Computed values

Calculations on monoclinic Ni₆PtCo₃Fe₂ in No. 6 (-1% biaxial strain in the (010) plane) with DFT-PBEsol yield a total magnetic moment per atom of 1.18 μB/atom.
With DFT-PBE, we obtain for monoclinic Zn₂CoO₃ in No. 8 a total magnetic moment per atom of 0.00 μB/atom.
Experiment gives Ni (Fm-3m) a saturation moment per atom of 0.6 μB (bulk). With PW91, we obtain for gamma-Ni a total magnetic moment per atom of 0.65 μB/atom.
With rev-vdW-DF2, we obtain for MnNbSe4 in P-6m2 a total magnetic moment per atom of 0.38 μB/atom.
Calculations on a nanosheet of CoCuSeTe with DFT-PBE yield a total magnetic moment per atom of 0.64 μB/atom.
Calculations on trigonal EuGeN₂ in No. 156 with DFT-PBEsol yield a total magnetic moment per atom of 1.68 μB/atom.
With DFT-PBEsol, we obtain for monoclinic VAgS₂ in No. 12 (on the lattice of AgCrS2) a total magnetic moment per atom of 0.00 μB/atom.
With DFT-r2SCAN, we obtain for tetragonal Zn₄Fe₂K₂O₇ in No. 136 a total magnetic moment per atom of 0.00 μB/atom.
Calculations on monoclinic Cr₃Se₄ (+1.6% uniaxial strain along [010]) with DFT-PBE yield a total magnetic moment per atom of 1.43 μB/atom.
With DFT (LDA), we obtain for AlMn₂B₂ MAB phase (spins alternating (100) planes) a total magnetic moment per atom of 0.08 μB/atom.
With DFT-r2SCAN, we obtain for trigonal PbVCSn in No. 156 a total magnetic moment per atom of 0.63 μB/atom.
Calculations on tetragonal RuCaO₃ in No. 140 with r2SCAN+rVV10 yield a total magnetic moment per atom of 0.40 μB/atom.
Calculations on cubic CuFCl in No. 216 with DFT-PBE yield a total magnetic moment per atom of 0.33 μB/atom.
Calculations on trigonal VWNb₂S₈ in No. 156 with PBE+D3(BJ) yield a total magnetic moment per atom of 0.08 μB/atom.
With DFT-PBEsol, we obtain for FeAl in Pm-3m (-2% biaxial strain in the (110) plane) a total magnetic moment per atom of 0.35 μB/atom.
Calculations on hexagonal ZnMnSe₂ in No. 187 with DFT-PBEsol yield a total magnetic moment per atom of 1.24 μB/atom.
Calculations on KMnSb in P4/nmm with DFT-HSE06 yield a total magnetic moment per atom of 0.00 μB/atom.
With DFT-PBEsol, we obtain for rock-salt CoO in No. 225 (remark: not the ground state) a total magnetic moment per atom of 1.46 μB/atom.
With DFT-PBE, we obtain for hexagonal NiIr₂Fe in No. 187 a total magnetic moment per atom of 0.36 μB/atom.
Calculations on orthorhombic VCsSi₂O₆ in No. 31 with PBE+U yield a total magnetic moment per atom of 0.20 μB/atom.
Calculations on tetragonal NiKRbF₄ in No. 123 with PBE+U yield a total magnetic moment per atom of 0.00 μB/atom.
Calculations on Ag5MnF8 in P-1 with PBE+U yield a total magnetic moment per atom of 0.29 μB/atom.
Calculations on hexagonal CoW in No. 187 with DFT (LDA) yield a total magnetic moment per atom of 0.14 μB/atom.
With DFT-PBEsol, we obtain for cubic MnCsF₃ in No. 221 a total magnetic moment per atom of 0.00 μB/atom.
Calculations on Sr3Fe2O5Br2 in I4/mmm with DFT-r2SCAN yield a total magnetic moment per atom of 0.77 μB/atom.
Calculations on orthorhombic CoNiN₂Cl₂ in No. 38 with DFT (LDA) (remark: not the ground state) yield a total magnetic moment per atom of 0.08 μB/atom.
With WC, we obtain for CrTiCN in R3m (-2% biaxial strain in the (0001) plane) (remark: not the ground state) a total magnetic moment per atom of 0.22 μB/atom.
With mBJ, we obtain for rhombohedral VO in No. 166 (+0.5% uniaxial strain along [0001]) a total magnetic moment per atom of 0.00 μB/atom.
When CoFe (ordered CsCl type, Pm-3m) at ambient pressure is measured, the saturation moment per atom is 2.5 μB (298 K, atomically ordered, approximate value). With DFT-PBEsol, we obtain for B2 CoFe in Pm-3m (at 12 GPa) a total magnetic moment per atom of 2.19 μB/atom.
With DFT-HSE06, we obtain for rhombohedral Cr₂Se₃ in No. 148 (+2.25% uniaxial strain along [0001], other dimensions held) a total magnetic moment per atom of 0.00 μB/atom.
Calculations on cubic MnRb₂F₆ (+0.8% biaxial strain in the (111) plane) with AM05 yield a total magnetic moment per atom of 0.33 μB/atom.
With PBE+U, we obtain for AgMnAlF6 in P42nm a total magnetic moment per atom of 0.56 μB/atom.